First-principles data

## monoclinic Ge₂SbSe₃ (P2₁/m, No. 11)
r²SCAN+rVV10 results
N(E_F) with SOC: 0.22 per eV per atom

## CsCl-type ThTe
r²SCAN+rVV10 results
N(E_F) with SOC: 0.42 per eV per atom

## cubic In₈SbAs₇ (F4̄3m, No. 216)
r²SCAN+rVV10 results
N(E_F) with SOC: 0.00 per eV per atom

## orthorhombic Li₂PtH₂ (Immm, No. 71)
DFT-r2SCAN results
N(E_F) with SOC: 0.07 per eV per atom
E_coh (SOC): 3.13 eV atom⁻¹

## hexagonal LuPtP (P6̄m2, No. 187)
DFT-r2SCAN results
N(E_F) with SOC: 0.33 per eV per atom
E_coh (SOC): 5.64 eV atom⁻¹

## TeSe2 (P-3m1)
r²SCAN+rVV10 results
N(E_F) with SOC: 0.009 per eV per atom

## orthorhombic ZrIr (Cmcm, No. 63)
DFT-r2SCAN results
N(E_F) with SOC: 0.34 per eV per atom
E_coh (SOC): 6.95 eV atom⁻¹

## Y2HfN3 (P-3m1)
DFT-r2SCAN results
N(E_F) with SOC: 0.18 per eV per atom
E_coh (SOC): 6.73 eV atom⁻¹

## monoclinic Sb₃TeS₆ (P2₁/m, No. 11)
r²SCAN+rVV10 results
N(E_F) with SOC: 0.05 per eV per atom

## tetragonal BiGe₅Te₄ (I4/mmm, No. 139)
r²SCAN+rVV10 results
N(E_F) with SOC: 0.19 per eV per atom

## monoclinic As₂TeSe₆ (C2/m, No. 12)
r²SCAN+rVV10 results
N(E_F) with SOC: 0.43 per eV per atom

## rhombohedral Au₄SnP₁₀ (R3m, No. 160)
DFT-r2SCAN results
N(E_F) with SOC: 0.03 per eV per atom